Helium in an interstitial position (Heᵢ) in titanium gallium carbide Ti₄Ga₂C₃ in R3̄m was studied in DFT-r2SCAN, where its binding energy of a single interstitial He atom equals -1.28 eV, its V(host + one He atom) − V(host) equals 2.1 Å3 and its ΔM_tot of the cell on adding one He atom equals 0.00 Bohr magnetons. Within DFT-r2SCAN, helium in an interstitial position (Heᵢ) in intermetallic ZrTi₂Al in Cmcm is found to have a binding energy of a single interstitial He atom of -2.87 eV, a V(host + one He atom) − V(host) of 9.4 Å3 and a ΔM_tot of the cell on adding one He atom of 0.36 Bohr magnetons. Within DFT-r2SCAN, interstitial He in Zr4Al3Ge in Pmm2 is found to have a binding energy of a single interstitial He atom of -2.25 eV, a V(host + one He atom) − V(host) of 2.9 Å3 and a ΔM_tot of the cell on adding one He atom of 0.00 Bohr magnetons. Helium in an interstitial position (Heᵢ) in half-Heusler TaPtGa was studied in DFT-r2SCAN, where its binding energy of a single interstitial He atom equals -1.35 eV, its V(host + one He atom) − V(host) equals 2.7 Å3 and its ΔM_tot of the cell on adding one He atom equals 0.00 Bohr magnetons.